| Compound | Space group | System | Method | Remark | Result |
|---|---|---|---|---|---|
| monoclinic hafnia | P2_1/c | Mo-on-Hf substitution (Mo_Hf), N↑ − N↓ equivalent to 1 μB at q = -3 and 0 μB at q = -4, higher-lying local minimum at q = -3 | DFT-r2SCAN | one charge is never the lowest (negative U); one charge would lose its carrier to a band; this method missed its lab check | transition level ε(-3/-4) measured from the VBM 4.74 eV; transition level ε(-3/-4) measured down from the CBM -0.15 eV |
| regular C-C bond with added O near the interface of SiO2 on the polar faces of 4H-SiC (model 4) | - | 1.1 Å from the SiO2/4H-SiC(0001) Si-face interface (interface 1), on the 4H-SiC side | DFT-HSE06 | one site in one model; a metastable level; the passivant doesn't stay bonded at the defect; the defect moves or rebonds away from this site; includes a wider rearrangement of the stack; this method missed its lab check | thermodynamic charge-state transition energy (+2/+1) measured from the valence band top of 4H-SiC 1.01 eV; thermodynamic charge-state transition energy (+1/0) measured from the valence band top of 4H-SiC 0.61 eV |
| MgO | Fm-3m | Li on Mg's site next to interstitial H, in its lowest form at each charge | DD-r2SCAN | not checked against measurements | minimum principal component of the elastic dipole tensor for q = 0 (positive = expansive) -0.9 eV; intermediate eigenvalue of the elastic dipole tensor in charge state 0 (positive for lattice expansion) 1.5 eV; largest eigenvalue of the defect force-dipole tensor at charge 0 (positive when the defect expands the lattice) 5.8 eV |
| a Si dangling bond (backed by three Si) near the interface of HfO2/nitrided SiO2 on Si(001) | - | 1.1 Å into the Si from interface 1, the upper (001) face of Si against SiO2 | DFT-HSE06 | one site in one model | spin-only total magnetic moment of the supercell, charge state -1 0.00 Bohr magnetons; nearest-neighbor distance of the Si atom, to Si, charge state -1 2.313 angstrom; IAO charge on the silicon atom (q = -1) -0.17 e |
| Cu | Fm-3m | adsorbed atomic O on the (100) surface, unreconstructed, with the step along [011], on the vicinal (9 -1 1) surface with terraces 11.4 Å wide, one O per 7.6 Å of step, with O at the step, bonded to 2 Cu of the terrace and 2 Cu of the step's foot | DFT-PBEsol | not checked against measurements; on a coarse k-mesh; may be a saddle | relative energy ΔE with respect to the preferred site at the step 0.33 eV |
| two-atom system of uncharged O and V in free space | - | lowest electronic state found, head-on collision, vs. center-of-mass energy | scalar-relativistic LDA | not checked against measurements | r_min at 1000 eV 0.3642 angstrom; r_min at 3000 eV 0.2255 angstrom |
| Lu-doped, O-deficient tetragonal Hf0.5Zr0.5O2 (P42/nmc) with Lu on 6.25% of cation sites and compensating vacancies on 1.56% of O sites | - | εxx = εyy = 0% referred to the polar phase's (111) plane, this phase's own lowest-energy orientation, one SQS realization, Hf15Zr15Lu2O63 | r2SCAN+rVV10 | not checked against measurements | smallest of the three pseudocubic lattice parameters 5.071 angstrom; intermediate edge length of the pseudocubic cell 5.082 angstrom; largest pseudocubic lattice parameter 5.179 angstrom |
| β-Ga2O3 (space group C2/m) doped with 3.2×10²¹ cm⁻³ Nb (8.33% substitution on the Ga sublattice) | - | ordered neutral dopants, site CN = 6 (O neighbors), undoped-host lattice (r2SCAN), site sym. m, w/o SOC | LAK on r2SCAN geometries | not checked against measurements; dopant states pin the Fermi level, so the carrier count is an estimate | CB velocity ratio (doped/undoped, corrected for zone folding, at the EF expected for 1 e⁻ per dopant) 0.93; fraction of spectral weight remaining in the unfolded conduction band at the one-electron-per-dopant filling level 87 %; relative Nb weight in conduction-band states at the one-electron-per-dopant filling level 5.3 %; wavefunction weight of the undoped conduction band on the replaced atom, at the nominal Fermi level for one electron per impurity atom 4.0 % |
| amorphous SiO2 with 4.1 OH per nm² | - | reaction O-H* + PCl3 → O-PCl2* + HCl, 1.45 nm² cell | ωB97M-V//r2SCAN+rVV10 | r2SCAN+rVV10 missed its lab check on barriers; one patch of a glass that a learned potential made; the slab has a lower form | energy barrier with respect to the adsorbed state 1.61 eV; TS energy relative to separated reactants 0.94 eV |
| acetic acid molecule adsorbed on the bare (100) surface of TiN | - | intact molecule, surface coverage 0.86 nm^-2 | rev-vdW-DF2 | - | minimum O-Ti distance between adsorbate O and surface Ti 2.19 angstrom |
| gas-phase abstraction Ir(EtCp)(chd) + CH3 → Ir(cyclo[C(CH2CH2)CHCHCHCH])(chd) + CH4 | - | chd: 1,3-cyclohexadiene | ωB97M-V//ωB97X-D3(BJ) | this method missed its lab check on transition metals' reaction enthalpies | ΔrH(298 K) -15.9 kJ/mol; Gibbs free energy change for the reaction at 100 °C and 1 bar -15.4 kJ/mol; Gibbs free energy change for the reaction at 200 °C and 1 bar -15.4 kJ/mol; Gibbs free energy change for the reaction at 300 °C and 1 bar -15.3 kJ/mol; Gibbs free energy change for the reaction at 400 °C and 1 bar -15.3 kJ/mol |
| post-reactive complex for Ir(CH2CHCH2)(CO)3 + Si2H6 → Ir(SiH3)(CO)3 + SiH3CH2CHCH2 (silylation, gas phase) | - | singlet spin state | ωB97X-D3(BJ) | - | relative entropy at 298 K and 1 bar (vs. separated reactants) -169.9 J/(mol K); total Hirshfeld charge of the reactant 1 fragment 0.06 e |
| Si–N bond-breaking reaction between H3PO4 and Si(NH2)3-NHSiH3 (silicon nitride in the cluster approximation) under aqueous conditions | - | 3 added explicit waters, c(etchant) = 1 mol/L, along the associative path | ωB97M-V/SMD//B3LYP-D4 | this method missed its lab check | electronic energy of the reactant complex relative to the isolated reactants -81.0 kJ/mol; electronic energy of the first saddle point (Si–O bond formation) measured from the separated reactants -76.1 kJ/mol; electronic energy of the first intermediate (adduct) relative to the separated reactants -113.1 kJ/mol; TS2 electronic energy (2 × H transfer, vs. free reactants) -89.9 kJ/mol; ΔEel(separated reactants → adduct IM2) -159.1 kJ/mol; ΔE(TS3) vs. separated reactants (2 H transfers) -95.6 kJ/mol |
| gaseous TaHF4 | - | name: tetrafluorohydridotantalum | binary-encounter-Bethe (BEB) theory on Hartree-Fock orbitals with an ωB97M-V threshold | not checked against measurements; Hartree-Fock's electronic state may differ from DFT's | total ionization cross section at an incident electron energy of 15 eV 0.154 Å²; total ionization cross section at an incident electron energy of 20 eV 0.737 Å²; total ionization cross section at an incident electron energy of 30 eV 3.03 Å²; total ionization cross section at an incident electron energy of 50 eV 5.52 Å²; total ionization cross section at an incident electron energy of 70 eV 6.66 Å²; total ionization cross section at an incident electron energy of 100 eV 7.25 Å² |
| appearance of Cl⁺ from gaseous MoO2Cl(OH) under electron impact (co-products: MoO2(OH) + 2 e⁻) | - | - | CCSD(T)//ωB97X-D3(BJ) | not checked against measurements; some of this molecule's thresholds have a large triples correction | Eth (thermochemical, 0 K) 17.15 eV |
| low-density amorphous InGaZnO4 (4.75 g/cm³) with one O atom replaced by Cl | - | O site with Zn–O = 2.06 Å and In–O = 2.07, 2.09 Å before defect formation | DFT-HSE06 | a learned potential made the glass; not checked against measurements; one site in one model | incorporation energy of ½Cl2 into the O vacancy (initial charge 0, final charge +1, Fermi energy at the CBM, negative if exothermic) -1.37 eV; incorporation energy of ½Cl2 into the O vacancy (initial charge +2, final charge +1, Fermi energy at the CBM, negative if exothermic) -2.62 eV |
| an isolated pair of neutral Al and Sn atoms | - | lowest electronic state found, relative to the separate atoms | scalar-relativistic CCSD(T) | not checked against measurements | E_int at R = 0.6 Å 714.7 eV; E_int at R = 0.7 Å 444.8 eV; E_int at R = 0.8 Å 278.1 eV; E_int at R = 0.9 Å 171.7 eV; E_int at R = 1 Å 108.2 eV; E_int at R = 1.1 Å 69.94 eV |
| reaction SiN(C(CH3)(NCH3))(CH3)* → Me-amd* + Si* on Sc/Si-terminated ScSi(010) (axes c < a < b) | - | Me-amd: N,N'-dimethylacetamidinate | rev-vdW-DF2 | not checked against measurements; the program warned about an electronic state | ΔE of reaction with adsorbates at infinite separation -1.08 eV |
| oxidative addition Pt(CH3)2(CO)2(g) + H2(g) → PtH2(CH3)2(CO)2(g) | - | - | ωB97X-D3(BJ) | - | ΔS_rxn at 298 K and 1 bar -113.6 J/(mol K); ZPE contribution to the enthalpy of reaction 19.6 kJ/mol |
| two-atom system of uncharged H and Sc in free space | - | lowest state identified, spin-unrestricted SCF | scalar-relativistic r2SCAN | - | twice the total spin projection (2S_z) at 0.6 Å 0.00; twice the total spin projection (2S_z) at 0.7 Å 0.00; twice the total spin projection (2S_z) at 0.8 Å 0.00; twice the total spin projection (2S_z) at 0.9 Å 0.00; twice the total spin projection (2S_z) at 1 Å 0.00; twice the total spin projection (2S_z) at 1.1 Å 0.00 |
| gaseous Mo(CO)5(N2)⁺ | - | doublet, cation of: pentacarbonyl(dinitrogen)molybdenum | ωB97X-D3(BJ) | - | minimum Mo–C distance between central atom and ligand 2.079 angstrom; largest Mo–C separation between centre and ligand 2.108 angstrom; r(Mo-N) (center to ligand) 2.211 angstrom; minimum C-Mo-C angle 85 °; maximum C–Mo–C valence angle 179 °; min ∠C-Mo-N 90 ° |
| amorphous indium gallium zinc oxide with an atomic ratio of In:Ga:Zn = 3:1:1 | - | O atom (bonded to 4 In at 2.14 to 2.20 Å), sample 2, generated by quenching, no defect introduced | LAK on r2SCAN geometries | such values missed their lab check; a learned potential made the glass; the sign means little, as η is near 1 | nuclear quadrupole coupling constant C_Q of ¹⁷O -1.76 MHz |
| slab model of the monoclinic ZrO2 (-111) surface (P21/c, free-standing, 5 cation layers) | - | 6 H2O adsorbed on each surface per 44 Å² cell | one-shot HSE06 on r2SCAN+rVV10 orbitals and geometries | not checked against measurements; some molecules are loosely bound and turn easily; sensitive to the arrangement of H; the k-mesh can miss a band edge | Eea relative to the bulk conduction-band edge (mean of both sides) 1.71 eV |
| 3C-silicon carbide | F-43m | Pt-on-Si substitution (Pt_Si), [defect] = 1×10²⁰ cm⁻³, q = +2, ignoring scattering from mobile carriers | HSE06 (partly with r2SCAN force constants) + T-matrix and Boltzmann transport | the same calculation in r2SCAN missed its lab check on dopants that give free carriers; the defect's scattering is probably a little low; from a small supercell, whose images affect the defect strongly | κL at 200 K 202 W/mK; κL at 400 K 147 W/mK; κL at 600 K 114 W/mK |